Simulation summary

At the DD-PBE0 on HSE06 geometries level, the Sn vacancy (V_Sn) in rutile SnO2 (charge -1, spin 1/2, about C1 symmetry, nucleus: Sn with 6 O at 2.04 to 2.09 Å, 4.13 Å from the atom with the most spin) (remark: the state is in doubt; the isotropic part lacks core polarization) shows an isotropic ¹¹⁹Sn hyperfine coupling constant A_iso of 19.4 MHz and an anisotropic ¹¹⁹Sn hyperfine coupling constant b (A∥ = a + 2b) of -1.63 MHz.